Simulation summary

HSE06 hybrid DFT run on ordered Cs0.5Rb0.5HBrCl [C2, No. 5] finished: elastic Debye temperature = 129.1 K
DFT (PBEsol) run on SrScCuSeTe2 [Cmcm] finished: elastic Debye temperature = 260.8 K
r2SCAN meta-GGA run on VNi2Zn [Cmmm] finished: elastic Debye temperature = 482.9 K
GAM run on ordered Sc0.5In0.5N [Pmc21, No. 26] finished: elastic Debye temperature = 424.5 K